First-principles data

SevenNet-0 (machine-learned potential) predicts that GaCu2Mn (P4/mmm) (remark: not the ground state) has an elastic constant C44 of 47.29 GPa, a Poisson's ratio (Hill average) of 0.341, a longitudinal speed of sound in a polycrystal of 4.317 km/s, a transverse speed of sound in a polycrystal of 2.123 km/s and an elastic Debye temperature of 301.7 K.
DFT-PBEsol predicts that Zr2Hf4Mg3 (P-1) has a density of states within about 0.2 eV of the Fermi level of 0.596 states/eV per atom.
DFT (LDA) predicts that SnCu2Mg (P4/mmm) has an energy of formation of 0.0 eV per atom.
DFT-HSE06 predicts that PtTe (P42/mmc) has a density of states within about 0.2 eV of the Fermi level of 0.034 states/eV per atom.
SevenNet-l3i5 (machine-learned potential) gives CaS2 (Cmcm) (remark: without LO-TO splitting) a top optical phonon of 459 cm⁻¹.
DFT (LDA) predicts that PbIn2F4 (I4/mmm) has a mean electron mass of 0.26 electron masses.
r²SCAN+D3(BJ) predicts that TiHf2S2Se4 (C2/m) has an energy of formation of -1.6 eV per atom.
DFT-PBEsol predicts that BiY3O (Pm-3m) has a calculated band gap of 0.0 eV.
DFT-r2SCAN predicts that PbSnAu2Ag2O4 (C2) (-1% biaxial strain in the (001) plane) has a calculated band gap of 0.9 eV.
DFT-r2SCAN gives CuZrGe2 (P4/nmm) a lowest optical phonon at the zone centre (negative if imaginary) of 96.92 cm⁻¹.
DFT-PBEsol gives Cd2ZnMgTe2Se2 (Cm) (remark: doubtful) a mean electronic relative permittivity of 7.566 and a long-wavelength refractive index (mean over directions) of 2.751.
PET-OMat-S (machine-learned potential) predicts that B2NP (Pmn21) has a bulk modulus of 224 GPa.
DFT-PBEsol predicts that PdPtY2 (Fm-3m) has a density of states within about 0.2 eV of the Fermi level of 0.579 states/eV per atom, a mean Fermi velocity of 6.525 10⁵ m/s, a shear modulus (Hill average) of 38.20 GPa, a Young's modulus (Hill average) of 102.9 GPa, an elastic constant C11 of 162.2 GPa and an elastic constant C12 of 86.99 GPa.
optB88-vdW predicts that PdRu2Hf3 (P4/mmm) (remark: doubtful: it includes the strain energy of another functional's geometry) has an energy of formation of -0.7 eV per atom.
PBEsol+SOC gives Al6Cu2NiCoIr2 (I4mm) a density of states within about 0.4 eV of the Fermi level of 0.293 states/eV per atom.
r²SCAN+D3(BJ)-ATM gives Ba2La2O2S3 (C2/m) (remark: doubtful: it includes the strain energy of another functional's geometry) an energy of formation of -2.9 eV per atom.
DFT-r2SCAN predicts that Al3Mo3Nb2TaTi3 (Cmm2) has a density of states within about 0.4 eV of the Fermi level of 0.525 states/eV per atom, a highest zone-centre vibration of the computed cell of 329.1 cm⁻¹ and an energy of mixing from TiNbMoAl and TiTaMoAl in the P4mm structure of 0.395 meV/atom.
DFT (LDA) predicts that AlCl2I (C2/m) (on the lattice of GaCl2I) has a lowest optical phonon at the zone centre (negative if imaginary) of 37.06 cm⁻¹.
optB88-vdW predicts that PtPdCu8 (P4/m) (on the lattice of Ir8PdPt) has a density of states within about 0.2 eV of the Fermi level of 0.403 states/eV per atom.
DFT-HSE06 gives WSnSrO6 (P312) a calculated smallest direct gap of 4.212 eV.
SevenNet-l3i5+D3(BJ) (machine-learned potential) predicts that CsRb3Se2 (P-4m2) has a shear modulus (Hill average) of 5.38 GPa, a Young's modulus (Hill average) of 14.38 GPa, an elastic constant C11 of 21.55 GPa, an elastic constant C12 of 12.74 GPa, an elastic constant C13 of 9.63 GPa and an elastic constant C33 of 24.54 GPa.
DFT-r2SCAN predicts that V2HfScP2 (I4mm) has a density of states within about 0.2 eV of the Fermi level of 0.374 states/eV per atom.
HSEsol gives GaCo2Ge (Fm-3m) (remark: without LO-TO splitting) a top optical phonon of 227 cm⁻¹.
HSEsol predicts that Nb5W (Cmmm) has a density of states within about 0.4 eV of the Fermi level of 0.952 states/eV per atom.
DFT-PBEsol predicts that Ag2HgBr2I2 (P1) has a calculated smallest direct gap of 1.066 eV.
MS-B86bl gives Mo2CuC (P63/mmc) a density of states within about 0.2 eV of the Fermi level of 0.504 states/eV per atom.
DFT-HSE06 gives LaAuGa6 (P4/mmm) (+2% biaxial strain in the (100) plane) a calculated band gap of 0.0 eV.
DFT-r2SCAN predicts that IrCoW (Imm2) has a net moment of 0.5 μB per atom.
DFT-r2SCAN predicts that W2ScB4 (Immm) has a density of 10.83 g/cm³, a mean distance to the nearest neighbour of 2.056 Å, a lattice constant a of 3.110 Å, a lattice constant b of 3.269 Å, a lattice constant c of 13.75 Å and a mean distance from the W site to its 7 nearest neighbours of 2.363 Å.
MACE-MPA-0 (machine-learned potential) gives Y4OS3 (Cmmm) a bulk modulus of 97 GPa.
PET-MAD-S 1.6 (machine-learned potential) predicts that Mg2LaZnP3 (P63/mmc) has a lowest optical phonon at the zone centre (negative if imaginary) of 35.02 cm⁻¹.
DFT-r2SCAN gives CoTi2 (I4/mcm) a density of states within about 0.2 eV of the Fermi level of 1.128 states/eV per atom.